transition-state theory on optB88-vdW//r2SCAN+rVV10 (no better than guessing on published processes) predicts that the initial uptake of AlCl3 after the inhibitor aniline (100 Pa; a layer with a one-molecule gap in each cell wherever it stays) on pristine Ru(0001) compared to a-SiO₂ with a surface OH density of 4.1 per nm² (at 10 Pa precursor) (remark: r2SCAN+rVV10 missed its lab check on sticking probabilities; first steps on ideal surfaces, not a film's selectivity; one patch of a glass that a learned potential made; the reference surface relaxed to a lower form; the slab has a lower form; this approach missed its lab check on selectivity; uptake on Ru(0001) may be too high; uptake on SiO2 may be too high) has a log10 of the uptake rate ratio of Ru(0001) to SiO₂ at 150 °C of 0.0, a log10 of the uptake rate ratio of Ru(0001) to SiO₂ at 250 °C of 0.0 and a log10 of the uptake rate ratio of Ru(0001) to SiO₂ at 350 °C of 0.0.